Computed values

Calculations on an In atom (bonded to 5 O and 1 H; to 6 O without the defect; 1.84 Å from the defect) at an O vacancy holding two H (charge 0; as two H on metals; the missing O was bonded to 3 In; nearest metals In at 2.0 Å, In at 2.2 Å, In at 2.5 Å, Zn at 2.6 Å and In at 3.6 Å) in a-In–Ga–Zn–O with cation ratio In:Ga:Zn = 3:1:1 with DFT (r2SCAN) (remark: such values missed their lab check, which had only other elements; a learned potential made the glass) yield a quadrupole coupling C_Q of ¹¹⁵In of 126 MHz and a field-gradient asymmetry η of 0.69.
Calculations on the reaction Hf(NMe2)4 → Hf(NMe2)3* + NMe2* (Hf(NMe2)4 = tetrakis(dimethylamido)hafnium) at a full inhibitor layer of butanal (bound by butanal → C4H7O* + ½ H2; 4.0 per nm²) on bare W(110) slab (cell footprint 1.48 nm²) with rev-vdW-DF2//r2SCAN+rVV10 (remark: not checked against measurements; a higher saddle may lie on the way; the inhibitors move aside, over an unknown barrier) yield a transition-state energy (relative to the separated reactants) of 2.85 eV, an activation barrier (from the adsorbed state) of 3.43 eV and a shift of the transition-state energy by the inhibitor (inhibited less uninhibited surface, each at its best site) of 5.86 eV.
Calculations on rock salt-type Al0.83Sc0.17N:La (4.17% of cations) (zero external stress, random alloy modelled by one Al38Sc8La2N48 SQS) with DFT (PBEsol) (remark: the same calculation in r2SCAN+rVV10 missed its lab check) yield an energy relative to the wurtzite phase of 234.0 meV per formula unit.
With CCSD(T)//ωB97X-D3(BJ), we obtain for the gas-phase dissociative electron attachment e⁻ + ZrMeCl3 → ZrMeCl2 + Cl⁻ (remark: not checked against measurements) a thermochemical threshold energy at 0 K of 1.60 eV.